Computed values

gas-phase dissociative electron attachment e⁻ + AlMe3 → AlMe2⁻ + CH3 / PBE0-D3(BJ)//ωB97X-D3(BJ) (remark: not checked against measurements) / thermodynamic threshold energy at 0 K: 2.61 eV
proton bound to O at the head-to-tail 90° domain wall on (011) in polar orthorhombic (Pca21) HfO2, a twin that exchanges b and c, by the operation (a,c,b), charge +1, defect at (0.25, 0.75, 0.75) of the non-polar parent's cell, 3-fold O site, one defect per 74 Å² of wall / r2SCAN on r2SCAN+rVV10 geometries (remark: not checked against measurements; the periodic cell distorts the wall's potential step; the wall slides freely from some places; the wall is held partway through a step, so it depends on the defects' spacing; uncorrected for its images' field, which can attract the wall) / defect–domain-wall binding energy (positive = attractive): 0.271 eV
zinc-blende gallium(III) arsenide, gallium monovacancy, charge -1, spin 1, about C3v symmetry, nucleus: Ga with 4 As at 2.46 to 2.48 Å, 2.46 Å from the atom with the most spin, mean of 6 alike / r2SCAN on HSE06 geometries (remark: probably depends on the cell's size; the isotropic part lacks core polarization; in a test radical the isotropic part was over 25% off the all-electron value) / ⁶⁹Ga isotropic hyperfine coupling: -5.44 MHz / axial hyperfine coupling constant b of ⁶⁹Ga (with A∥ = a + 2b): 3.65 MHz
zinc-blende BP in F-43m, C on P's site, with the pure elements as reservoirs / r2SCAN with HSE06 band edges (remark: not checked against measurements) / formation energy with the Fermi level at midgap: 2.18 eV / lowest-formation-energy charge state at midgap: -1 e
amorphous In-Ga-Zn oxide (In:Ga:Zn = 10:1:1), O atom (bonded to 3 In and 1 Zn; 2.61 Å from the defect) at interstitial H (charge -1; as H on metal; nearest metals In at 1.7 Å, In at 2.2 Å, Zn at 2.3 Å, Zn at 3.4 Å and In at 3.5 Å) / LAK on r2SCAN geometries (remark: such values missed their lab check; a learned potential made the glass; usually not the lowest form at this charge; includes a lasting rearrangement of the glass) / C_Q(¹⁷O): -1.37 MHz
the reaction Ni(EtCp)* → Ni* + (EtCp)* on Ni(111) / harmonic transition-state theory on RPBE//rev-vdW-DF2 (remark: the saddle has no imaginary mode on a rigid slab; DFT didn't follow the whole path) / base-10 logarithm of the forward reaction rate constant in s⁻¹ at 200 °C: -1.8 / base-10 logarithm of the forward reaction rate constant in s⁻¹ at 300 °C: 0.6 / base-10 logarithm of the forward reaction rate constant in s⁻¹ at 400 °C: 2.4 / log10 of the reverse rate constant in s⁻¹ at 300 °C, per site at unit coverages: 8.0
amorphous SiO2 with 4.1 OH per nm², tetrakis(dimethylamido)hafnium adsorbed on a full inhibitor layer of CF3COOH (bound by CF3COOH + OH* → C2O2F3* + H2O; 3.4 per nm²), less one molecule per cell,, 1.45 nm² cell / r2SCAN+rVV10 (remark: one patch of a glass that a learned potential made; the slab has a lower form) / nearest-neighbor distance from the molecule's H to inhibitor F: 2.39 Å / precursor Hf height above the top non-hydrogen atom of the undisturbed layer: 0.0 Å / sum of the Bader net atomic charges over the adsorbed molecule: 0.05 e
Ag(111) + 1.2 I/nm² (adsorbed on the bare surface), reaction HI(g) → I(surface) + 1/2 H2(g), cell area 0.86 nm² / RPBE//r2SCAN+rVV10 (remark: r2SCAN+rVV10 missed its lab check) / integral reaction energy at this coverage, averaged from zero coverage: -0.88 eV
gaseous IrF, name: iridium monofluoride / ωB97M-V//ωB97X-D3(BJ) (remark: the singlet is spin-contaminated, so the true gap is probably about twice this) / E(singlet) − E(triplet): 0.34 eV
reaction V(NH2)4(g) + e⁻ → V(NH2)3(g) + NH2⁻(g) / PBE0-D3(BJ)//ωB97X-D3(BJ) (remark: not checked against measurements) / thermodynamic threshold energy at 0 K: 2.65 eV
osmium in P63/mmc / r2SCAN + Boltzmann transport with electron-phonon scattering / phonon-limited electrical resistivity along a at 295 K: 8.42 μΩ-cm / electron-phonon resistivity at 295 K along [001]: 5.64 μΩ-cm / phonon-limited electrical resistivity at 295 K from the direction-averaged conductivity: 7.23 μΩ-cm / electron mean free path at 295 K, ρλ/ρph: 7.73 nm
gaseous AlH2(SiH3), name: dihydrido(silyl)aluminium / ωB97M-V without VV10//ωB97X-D3(BJ) (remark: not checked against measurements) / isotropic static electronic polarizability: 9.52 Å^3
gaseous BCl3(PMe3), name: trichloro(trimethylphosphine)boron / ωB97M-V without VV10//ωB97X-D3(BJ) (remark: not checked against measurements) / isotropic static electronic polarizability: 17.6 Å^3
CsCl-type RhMg, after r2SCAN structural relaxation / r2SCAN with spin–orbit coupling + Boltzmann transport with a constant mean free path (remark: the same calculation in r2SCAN missed its lab check) / nH(295 K) from the magnitude of the mean Hall coefficient: 6.54 ×10²² cm⁻³ / Hall mobility per nm of mean free path at 295 K: 1.23 cm² V⁻¹ s⁻¹
amorphous InGaZnO_x (In/Ga/Zn molar ratio 3/1/2), O atom (bonded to 2 In and 2 Zn at 1.96 to 2.31 Å), pristine, quenched model 1 / LAK on r2SCAN geometries (remark: such values missed their lab check; a learned potential made the glass; the sign means little, as η is near 1) / C_Q(¹⁷O): 2.99 MHz
wurtzite aluminum nitride, beryllium replacing aluminum, most stable configuration of each charge state / DD-r2SCAN (remark: not checked against measurements) / relaxation volume of the defect with charge 0: -1.7 Å^3 / strain derivative of the formation energy in charge state 0 under tensile biaxial strain in the (001) plane: 68 meV/% / strain derivative of the defect formation energy under uniaxial tension along [100], charge state 0: 24 meV/%
CHOH adsorbed on Rh(211) precovered with 1.7 hfac per nm², 1.78 nm² cell, hfac: hexafluoroacetylacetonate / rev-vdW-DF2 (remark: the search may have missed a lower arrangement of the layer) / shortest adsorbate-to-substrate C–Rh bond distance: 2.04 Å / length of the C–H bond in the adsorbed state: 1.10 Å / length of the C–O bond in the adsorbed state: 1.35 Å / length of the O–H bond in the adsorbed state: 0.98 Å
Pt(111) (clean surface), reaction Ru(tmm)(CO)3 → Ru(tmm)(CO)2* + CO* (Ru(tmm)(CO)3 = tricarbonyl(trimethylenemethane)ruthenium), supercell area of 1.07 nm² / r2SCAN+rVV10 (remark: its electronic state is in doubt) / Ru–C separation at the saddle point for the bond that breaks: 2.70 Å / lower bound on the imaginary frequency of the transition state: 151 cm⁻¹
gaseous SiHBrI⁺, singlet, cation of: bromoiodosilyl radical / ωB97X-D3(BJ) / mode 1 harmonic frequency (6 modes sorted low to high): 117 cm⁻¹ / mode 2 harmonic frequency (6 modes sorted low to high): 401 cm⁻¹ / mode 3 harmonic frequency (6 modes sorted low to high): 492 cm⁻¹ / mode 4 harmonic frequency (6 modes sorted low to high): 582 cm⁻¹ / mode 5 harmonic frequency (6 modes sorted low to high): 790 cm⁻¹ / mode 6 harmonic frequency (6 modes sorted low to high): 2337 cm⁻¹
gas-phase electron-impact dissociative ionization e + CoF(CO)2 → CoF(CO)⁺ + CO + 2e / B2GP-PLYP-D3(BJ)//ωB97X-D3(BJ) (remark: not checked against measurements; spin-contaminated) / thermodynamic threshold energy at 0 K: 9.81 eV
one Al atom filling a single Nb vacancy 0.7 Å beneath the Si-terminated (10-12) facet of NbSi2 / rev-vdW-DF2 (remark: this method missed its lab check on pure metals) / E_sub (Al replacing Nb, solid Al and Nb as references): 1.40 eV / ΔE_seg (this site minus the equivalent site at 4.1 Å depth): -1.64 eV
ZrO2:Ti (Pca2₁, Ti on 18.8% of cation sites), unstressed, one Zr26Ti6O64 SQS, +P to −P along the lowest unconstrained path located, 32 f.u. switched / r2SCAN+rVV10 (remark: not checked against measurements; the saddle is unconfirmed; may be too low) / energy barrier to polarisation reversal, ΔEb: 15.3 meV per formula unit
reaction MoH(NH3)Cp2* → MoHCp2* + NH3* on Mo/N-terminated β-Mo2N(001) / r2SCAN+rVV10//rev-vdW-DF2 (remark: this method puts whole depositions too far uphill; the program warned about an electronic state) / energy of reaction with all species adsorbed separately: -0.51 eV
HfCl4 adsorbed on fluorinated monoclinic ZrO2(001), with 7.5 bridging F per nm², coverage 0.93 per nm², intact / ωB97M-V//r2SCAN+rVV10 (remark: not checked against measurements) / E_slab+ads − E_slab − E_ads,free: -2.58 eV